Relaxed structures from a DFT study of Li on Ga's site at the perfect basal screw dislocation in GaN (P63mc)

They can include metastable forms and reference structures, such as a clean host or a free molecule. Learned potentials proposed many of the starting structures, and made any amorphous part.

The defect in the perfect supercell (Ga287LiN288, net moment 2 μB), relaxed in r2SCAN:
576
Lattice="16.5425 -15.5511 0 16.5425 15.5511 0 0 0 12.7345" pbc="T T T"
Ga 14.71 -12.96 0.002
N 14.706 -11.006 -0.001
Ga 12.869 -10.37 0
N 12.867 -8.416 0
N 18.383 -8.421 -0.001
N 23.897 -8.415 0
Ga 9.191 -7.779 0.001
Ga 14.706 -7.778 0
Ga 20.219 -7.781 0
N 9.19 -5.825 0.001
N 14.705 -5.824 0
N 20.22 -5.825 0
N 25.736 -5.824 0.001
Ga 7.352 -5.187 0.002
Ga 12.867 -5.187 0.001
Ga 18.382 -5.189 0
Ga 23.897 -5.186 0.001
N 7.35 -3.233 0.002
N 12.866 -3.233 0.001
N 18.382 -3.234 0.001
N 23.897 -3.232 0.001
N 29.409 -3.235 0.001
Ga 3.672 -2.606 0.005
Ga 9.188 -2.595 0.001
Ga 14.705 -2.596 0.001
Ga 20.22 -2.596 0.001
Ga 25.735 -2.595 0.001
N 3.811 -0.693 -0.001
N 9.188 -0.641 0.001
N 14.704 -0.643 0.001
N 20.22 -0.642 0.001
N 25.734 -0.641 0.001
N 31.243 -0.644 0.003
Ga 7.349 0 0.001
Ga 12.867 -0.004 0.001
Ga 18.382 -0.005 0.001
Ga 23.896 -0.003 0.001
Ga 29.409 -0.001 0.003
N 12.867 1.949 0.001
N 18.382 1.948 0.001
N 23.897 1.95 0.001
N 7.353 1.951 0
N 29.411 1.952 0.001
Ga 9.191 2.59 0.001
Ga 14.705 2.587 0.001
Ga 20.22 2.586 0.001
Ga 25.735 2.589 0.001
N 9.193 4.543 0.001
N 14.705 4.54 0.001
N 20.22 4.539 0.001
N 25.734 4.542 0.001
Ga 7.354 5.183 0
Ga 12.867 5.179 0.001
Ga 18.382 5.176 0.001
Ga 23.896 5.179 0.001
N 12.867 7.131 0.001
N 18.382 7.129 0.002
N 23.896 7.133 0.001
Ga 9.192 7.774 0.001
Ga 14.705 7.767 0.002
Ga 20.22 7.766 0.002
N 14.704 9.718 0.002
N 20.22 9.72 0.002
Ga 12.868 10.363 0.002
Ga 18.38 10.354 0.005
N 18.38 12.309 0.006
Ga 14.706 12.954 0.004
Li 1.812 0.061 0.058
N 15.624 -13.601 1.591
Ga 17.478 -12.98 1.566
N 11.949 -11.008 1.592
N 17.461 -11.005 1.596
Ga 15.629 -10.372 1.591
Ga 21.14 -10.367 1.589
N 10.11 -8.417 1.593
N 15.624 -8.416 1.592
N 21.141 -8.412 1.593
Ga 11.949 -7.779 1.592
Ga 17.464 -7.783 1.589
Ga 22.978 -7.777 1.592
N 6.435 -5.828 1.593
N 11.947 -5.825 1.592
N 17.463 -5.826 1.592
N 22.979 -5.823 1.592
Ga 10.11 -5.187 1.593
Ga 15.625 -5.188 1.592
Ga 21.139 -5.187 1.592
Ga 26.654 -5.187 1.593
N 4.595 -3.245 1.599
N 10.108 -3.233 1.592
N 15.624 -3.234 1.592
N 21.14 -3.233 1.592
N 26.654 -3.233 1.593
Ga 6.428 -2.596 1.594
Ga 11.947 -2.595 1.592
Ga 17.463 -2.596 1.592
Ga 22.977 -2.595 1.593
Ga 28.492 -2.595 1.594
N 6.439 -0.642 1.597
N 11.947 -0.642 1.592
N 17.462 -0.643 1.593
N 22.977 -0.642 1.593
N 28.489 -0.642 1.593
Ga 4.59 0.012 1.606
Ga 10.109 -0.002 1.593
Ga 15.624 -0.005 1.592
Ga 21.139 -0.005 1.593
Ga 26.652 -0.002 1.593
Ga 32.184 -0.003 1.587
N 15.624 1.948 1.593
N 21.14 1.949 1.593
N 4.598 1.956 1.593
N 10.11 1.95 1.592
N 26.654 1.951 1.593
Ga 6.432 2.593 1.591
Ga 11.948 2.588 1.593
Ga 17.463 2.586 1.593
Ga 22.978 2.587 1.593
Ga 28.493 2.59 1.592
N 6.438 4.545 1.593
N 11.949 4.541 1.593
N 17.463 4.539 1.593
N 22.978 4.541 1.593
Ga 10.111 5.181 1.592
Ga 15.624 5.177 1.593
Ga 21.139 5.177 1.593
Ga 26.654 5.181 1.592
N 10.111 7.134 1.593
N 15.624 7.129 1.594
N 21.139 7.13 1.594
Ga 11.949 7.772 1.593
Ga 17.462 7.766 1.594
Ga 22.977 7.769 1.593
N 11.949 9.725 1.594
N 17.462 9.718 1.595
Ga 15.623 10.357 1.593
Ga 21.138 10.355 1.596
N 15.619 12.303 1.592
Ga 17.457 12.967 1.604
N 0.878 -0.687 1.668
N 18.384 -13.601 3.184
Ga 14.711 -12.963 3.18
N 14.705 -11.009 3.184
N 20.222 -11.005 3.183
Ga 12.869 -10.37 3.184
Ga 18.381 -10.371 3.18
N 12.867 -8.416 3.184
N 18.383 -8.415 3.184
N 23.898 -8.415 3.184
Ga 9.191 -7.779 3.185
Ga 14.706 -7.779 3.183
Ga 20.22 -7.777 3.183
N 9.19 -5.825 3.185
N 14.705 -5.825 3.184
N 20.22 -5.823 3.184
N 25.735 -5.824 3.185
Ga 7.352 -5.188 3.185
Ga 12.867 -5.187 3.184
Ga 18.382 -5.188 3.183
Ga 23.897 -5.186 3.184
N 7.351 -3.234 3.185
N 12.866 -3.234 3.184
N 18.382 -3.234 3.184
N 23.897 -3.232 3.185
N 29.411 -3.234 3.185
Ga 3.675 -2.597 3.187
Ga 9.19 -2.595 3.184
Ga 14.705 -2.596 3.184
Ga 20.22 -2.596 3.184
Ga 25.735 -2.595 3.185
N 3.68 -0.644 3.191
N 9.191 -0.642 3.185
N 14.704 -0.643 3.184
N 20.22 -0.642 3.185
N 25.735 -0.641 3.185
N 31.24 -0.642 3.188
Ga 1.838 -0.002 3.166
Ga 7.354 0.002 3.191
Ga 12.867 -0.004 3.184
Ga 18.382 -0.005 3.184
Ga 23.896 -0.003 3.185
Ga 29.408 0 3.184
N 12.867 1.949 3.185
N 18.382 1.948 3.185
N 23.897 1.95 3.185
N 7.354 1.952 3.185
N 29.41 1.952 3.184
Ga 3.674 2.592 3.181
Ga 9.192 2.591 3.184
Ga 14.705 2.587 3.185
Ga 20.22 2.586 3.185
Ga 25.735 2.589 3.184
N 9.193 4.543 3.185
N 14.706 4.54 3.185
N 20.22 4.54 3.185
N 25.734 4.542 3.184
Ga 7.355 5.183 3.184
Ga 12.868 5.179 3.185
Ga 18.382 5.176 3.185
Ga 23.896 5.179 3.185
N 12.868 7.132 3.185
N 18.382 7.129 3.186
N 23.896 7.133 3.185
Ga 9.193 7.773 3.184
Ga 14.706 7.769 3.186
Ga 20.22 7.766 3.186
N 14.706 9.721 3.187
N 20.221 9.717 3.187
Ga 12.869 10.364 3.185
Ga 18.383 10.357 3.187
N 18.386 12.303 3.191
Ga 14.709 12.957 3.182
N 15.626 -13.602 4.775
Ga 17.464 -12.961 4.769
N 11.948 -11.008 4.776
N 17.463 -11.008 4.775
Ga 15.626 -10.371 4.774
Ga 21.139 -10.368 4.774
N 10.11 -8.417 4.776
N 15.625 -8.416 4.775
N 21.14 -8.414 4.776
Ga 11.949 -7.779 4.776
Ga 17.463 -7.778 4.774
Ga 22.978 -7.777 4.776
N 6.434 -5.827 4.777
N 11.948 -5.825 4.776
N 17.462 -5.824 4.775
N 22.978 -5.823 4.776
Ga 10.11 -5.187 4.776
Ga 15.624 -5.187 4.775
Ga 21.139 -5.186 4.776
Ga 26.655 -5.186 4.776
N 4.597 -3.235 4.779
N 10.109 -3.233 4.776
N 15.624 -3.233 4.776
N 21.14 -3.233 4.776
N 26.655 -3.233 4.777
Ga 6.433 -2.595 4.777
Ga 11.948 -2.595 4.776
Ga 17.462 -2.596 4.776
Ga 22.978 -2.595 4.776
Ga 28.494 -2.595 4.776
N 0.923 -0.643 4.787
N 6.435 -0.641 4.778
N 11.948 -0.642 4.776
N 17.462 -0.642 4.776
N 22.978 -0.641 4.777
N 28.491 -0.641 4.778
Ga 4.597 0.001 4.777
Ga 10.111 -0.002 4.777
Ga 15.624 -0.005 4.776
Ga 21.139 -0.004 4.776
Ga 26.653 -0.002 4.777
Ga 32.171 -0.004 4.772
N 15.624 1.948 4.777
N 21.14 1.949 4.777
N 4.597 1.953 4.775
N 10.111 1.95 4.776
N 26.654 1.951 4.776
Ga 6.434 2.592 4.775
Ga 11.949 2.589 4.776
Ga 17.463 2.586 4.777
Ga 22.978 2.588 4.776
Ga 28.493 2.59 4.776
N 6.436 4.545 4.776
N 11.949 4.542 4.777
N 17.463 4.539 4.777
N 22.977 4.541 4.777
Ga 10.111 5.182 4.776
Ga 15.625 5.178 4.777
Ga 21.139 5.178 4.777
Ga 26.654 5.181 4.776
N 10.112 7.135 4.776
N 15.625 7.131 4.777
N 21.14 7.13 4.778
Ga 11.95 7.773 4.777
Ga 17.463 7.769 4.778
Ga 22.977 7.771 4.777
N 11.95 9.726 4.777
N 17.462 9.721 4.779
Ga 15.626 10.364 4.776
Ga 21.138 10.362 4.777
N 15.626 12.317 4.776
Ga 17.465 12.956 4.775
N 18.384 -13.597 6.366
Ga 14.708 -12.961 6.366
N 14.706 -11.008 6.366
N 20.221 -11.005 6.367
Ga 12.869 -10.37 6.367
Ga 18.382 -10.368 6.365
N 12.867 -8.416 6.367
N 18.383 -8.414 6.366
N 23.898 -8.415 6.367
Ga 9.192 -7.779 6.368
Ga 14.706 -7.778 6.367
Ga 20.22 -7.777 6.367
N 9.191 -5.825 6.368
N 14.705 -5.824 6.367
N 20.22 -5.823 6.367
N 25.736 -5.824 6.368
Ga 7.353 -5.187 6.368
Ga 12.867 -5.187 6.368
Ga 18.382 -5.186 6.367
Ga 23.897 -5.186 6.368
N 7.353 -3.234 6.369
N 12.866 -3.233 6.368
N 18.382 -3.233 6.368
N 23.898 -3.232 6.368
N 29.413 -3.233 6.369
Ga 3.677 -2.595 6.369
Ga 9.191 -2.595 6.368
Ga 14.705 -2.596 6.368
Ga 20.22 -2.595 6.368
Ga 25.736 -2.595 6.368
N 3.681 -0.641 6.369
N 9.192 -0.641 6.368
N 14.704 -0.642 6.368
N 20.22 -0.642 6.368
N 25.735 -0.641 6.369
N 31.251 -0.641 6.369
Ga 1.848 0.005 6.365
Ga 7.355 0 6.367
Ga 12.867 -0.004 6.368
Ga 18.382 -0.005 6.368
Ga 23.896 -0.003 6.368
Ga 29.412 -0.001 6.368
N 12.867 1.949 6.368
N 18.382 1.948 6.368
N 23.897 1.95 6.368
N 7.354 1.952 6.367
N 29.411 1.951 6.368
Ga 3.678 2.594 6.366
Ga 9.192 2.591 6.368
Ga 14.706 2.587 6.368
Ga 20.22 2.586 6.368
Ga 25.735 2.589 6.368
N 9.193 4.543 6.368
N 14.706 4.54 6.369
N 20.22 4.54 6.369
N 25.734 4.542 6.368
Ga 7.354 5.183 6.367
Ga 12.868 5.18 6.368
Ga 18.382 5.177 6.369
Ga 23.896 5.18 6.368
N 12.869 7.134 6.368
N 18.382 7.131 6.369
N 23.896 7.133 6.369
Ga 9.193 7.774 6.368
Ga 14.706 7.772 6.369
Ga 20.22 7.77 6.369
N 14.707 9.725 6.369
N 20.22 9.723 6.369
Ga 12.869 10.365 6.368
Ga 18.382 10.363 6.369
N 18.382 12.316 6.371
Ga 14.709 12.956 6.368
N 15.626 -13.599 7.959
Ga 17.463 -12.956 7.958
N 11.948 -11.008 7.959
N 17.463 -11.004 7.955
Ga 15.625 -10.368 7.958
Ga 21.14 -10.366 7.958
N 10.11 -8.416 7.96
N 15.624 -8.415 7.958
N 21.141 -8.413 7.958
Ga 11.949 -7.778 7.959
Ga 17.463 -7.777 7.958
Ga 22.978 -7.776 7.959
N 6.434 -5.826 7.96
N 11.947 -5.824 7.96
N 17.462 -5.823 7.958
N 22.978 -5.823 7.959
Ga 10.11 -5.187 7.96
Ga 15.624 -5.187 7.959
Ga 21.139 -5.185 7.959
Ga 26.654 -5.186 7.96
N 4.597 -3.234 7.961
N 10.109 -3.233 7.961
N 15.624 -3.233 7.96
N 21.14 -3.232 7.959
N 26.655 -3.232 7.96
Ga 6.434 -2.595 7.96
Ga 11.948 -2.595 7.96
Ga 17.463 -2.596 7.96
Ga 22.978 -2.595 7.96
Ga 28.494 -2.595 7.96
N 0.923 -0.641 7.957
N 6.437 -0.641 7.959
N 11.947 -0.642 7.96
N 17.462 -0.642 7.96
N 22.978 -0.641 7.96
N 28.493 -0.641 7.96
Ga 4.601 0.002 7.956
Ga 10.111 -0.002 7.959
Ga 15.624 -0.004 7.96
Ga 21.139 -0.004 7.96
Ga 26.653 -0.002 7.96
Ga 32.169 0 7.962
N 15.624 1.949 7.96
N 21.14 1.949 7.96
N 4.598 1.954 7.958
N 10.111 1.951 7.96
N 26.654 1.951 7.96
Ga 6.435 2.594 7.959
Ga 11.949 2.589 7.96
Ga 17.463 2.586 7.96
Ga 22.978 2.588 7.96
Ga 28.492 2.591 7.959
N 6.436 4.546 7.959
N 11.949 4.542 7.96
N 17.463 4.54 7.96
N 22.977 4.541 7.96
Ga 10.112 5.182 7.959
Ga 15.625 5.178 7.96
Ga 21.139 5.178 7.96
Ga 26.653 5.181 7.959
N 10.112 7.135 7.96
N 15.625 7.132 7.96
N 21.14 7.131 7.96
Ga 11.95 7.773 7.96
Ga 17.463 7.769 7.96
Ga 22.977 7.771 7.96
N 11.95 9.726 7.96
N 17.463 9.723 7.961
Ga 15.626 10.364 7.961
Ga 21.139 10.363 7.96
N 15.627 12.318 7.963
Ga 17.465 12.955 7.964
N 18.385 -13.592 9.544
N 14.704 -11.006 9.549
N 20.222 -11.001 9.549
Ga 18.38 -10.365 9.55
N 18.383 -8.411 9.548
N 3.683 -0.641 9.545
N 31.243 -0.641 9.549
Ga 1.857 0.018 9.55
Ga 7.355 0.003 9.546
Ga 14.709 -12.958 9.552
Ga 12.868 -10.369 9.551
N 12.867 -8.415 9.551
N 23.898 -8.414 9.55
Ga 9.191 -7.779 9.552
Ga 14.706 -7.777 9.551
Ga 20.221 -7.776 9.55
N 9.19 -5.825 9.552
N 14.705 -5.824 9.551
N 20.221 -5.822 9.55
N 25.736 -5.824 9.552
Ga 7.352 -5.187 9.552
Ga 12.867 -5.187 9.552
Ga 18.382 -5.187 9.551
Ga 23.897 -5.185 9.551
N 7.351 -3.233 9.553
N 12.866 -3.233 9.552
N 18.382 -3.233 9.551
N 23.897 -3.232 9.551
N 29.412 -3.233 9.553
Ga 3.677 -2.595 9.553
Ga 9.19 -2.595 9.553
Ga 14.705 -2.596 9.552
Ga 20.22 -2.596 9.552
Ga 25.735 -2.594 9.552
N 9.191 -0.642 9.552
N 14.704 -0.642 9.552
N 20.22 -0.642 9.552
N 25.735 -0.641 9.552
Ga 12.867 -0.004 9.552
Ga 18.382 -0.005 9.552
Ga 23.896 -0.003 9.552
Ga 29.404 0.002 9.554
N 12.867 1.949 9.552
N 18.382 1.949 9.552
N 7.355 1.953 9.55
N 23.897 1.95 9.552
N 29.41 1.952 9.551
Ga 3.678 2.599 9.55
Ga 9.193 2.591 9.551
Ga 14.706 2.587 9.552
Ga 20.22 2.587 9.552
Ga 25.735 2.589 9.552
N 9.193 4.544 9.551
N 14.706 4.54 9.552
N 20.22 4.54 9.552
N 25.734 4.543 9.551
Ga 7.355 5.184 9.55
Ga 12.868 5.18 9.552
Ga 18.382 5.177 9.552
Ga 23.896 5.18 9.552
N 12.868 7.133 9.552
N 18.382 7.13 9.552
N 23.896 7.133 9.552
Ga 9.193 7.774 9.551
Ga 14.706 7.769 9.552
Ga 20.22 7.767 9.552
N 14.706 9.723 9.552
N 20.221 9.719 9.551
Ga 12.869 10.364 9.553
Ga 18.383 10.356 9.553
N 18.386 12.308 9.551
Ga 14.709 12.955 9.556
N 0.854 -0.694 11.023
N 15.624 -13.595 11.142
N 11.948 -11.007 11.143
N 17.458 -10.996 11.131
Ga 15.626 -10.368 11.14
Ga 21.141 -10.365 11.144
N 10.11 -8.416 11.143
N 15.623 -8.413 11.142
N 21.142 -8.411 11.14
Ga 11.949 -7.778 11.143
Ga 17.464 -7.782 11.144
Ga 22.978 -7.776 11.143
N 6.434 -5.827 11.144
N 11.947 -5.824 11.143
N 17.463 -5.825 11.143
N 22.979 -5.822 11.143
Ga 10.11 -5.187 11.144
Ga 15.625 -5.188 11.143
Ga 21.139 -5.187 11.143
Ga 26.654 -5.186 11.144
N 4.595 -3.243 11.141
N 10.108 -3.233 11.144
N 15.624 -3.234 11.143
N 21.14 -3.233 11.143
N 26.654 -3.233 11.144
Ga 6.429 -2.595 11.145
Ga 11.947 -2.595 11.144
Ga 17.463 -2.596 11.143
Ga 22.978 -2.595 11.143
Ga 28.492 -2.594 11.145
N 6.437 -0.641 11.14
N 11.947 -0.642 11.144
N 17.462 -0.643 11.143
N 22.977 -0.642 11.143
N 28.49 -0.641 11.145
Ga 4.59 0.016 11.131
Ga 10.109 -0.002 11.144
Ga 15.624 -0.005 11.144
Ga 21.139 -0.004 11.143
Ga 26.652 -0.002 11.144
N 15.624 1.948 11.144
N 21.139 1.949 11.143
N 4.601 1.958 11.137
N 10.11 1.95 11.143
N 26.654 1.951 11.143
Ga 6.434 2.595 11.143
Ga 11.948 2.588 11.144
Ga 17.463 2.586 11.144
Ga 22.978 2.588 11.143
Ga 28.493 2.591 11.144
N 6.439 4.546 11.141
N 11.949 4.541 11.143
N 17.463 4.539 11.144
N 22.977 4.541 11.143
Ga 10.111 5.181 11.143
Ga 15.625 5.177 11.144
Ga 21.139 5.177 11.144
Ga 26.654 5.181 11.143
N 10.111 7.135 11.143
N 15.625 7.13 11.144
N 21.139 7.131 11.144
Ga 11.949 7.772 11.144
Ga 17.463 7.767 11.145
Ga 22.977 7.77 11.144
N 11.95 9.725 11.144
N 17.463 9.72 11.145
Ga 15.623 10.355 11.146
Ga 21.137 10.356 11.143
N 15.621 12.306 11.147
Ga 17.479 -12.965 11.163
Ga 32.156 0.012 11.155
Ga 17.463 12.941 11.15
N 18.389 -13.542 12.723
N 20.233 -10.996 12.733
Ga 18.383 -10.386 12.732
Ga 3.652 2.585 12.731
